Computed values

Q: What does HSE06 at r²SCAN's lattice give for C in an interstitial position (Cᵢ) in monoclinic hafnium(IV) oxide (charge +1, C1 symmetry)?
A: The mean distance from C to 2 O neighbours (for the defect's C) is 1.411 Å.

Task: estimate the PBEsol at r²SCAN's lattice result for C on Al's site next to a vacancy of O in alpha-Al2O3 (space group R-3c) (charge +1, C1 symmetry).
Answer: mean distance from C to 2 O neighbours (for the defect's C) 1.336 Å

Q: What does HSE06 at r²SCAN's lattice give for a substitutional C impurity at the O site (C_O) in m-zirconium(IV) oxide (charge +3, at a 3-fold site of O, C1 symmetry)?
A: The mean distance from C to 2 O neighbours (for the defect's C) is 1.379 Å.